## ClF3 adsorbed on OH-terminated amorphous Al2O3 (7.2 OH nm⁻²), 0.90 intact molecules per nm²
RPBE-D3//r²SCAN+rVV10 results
remark: not checked against measurements; one small patch, and a learned potential made the glass; the surface is metastable, as it has a lower form; at best metastable, as a reacted form is lower in r2SCAN+rVV10
adsorption energy (negative if bound): -0.98 eV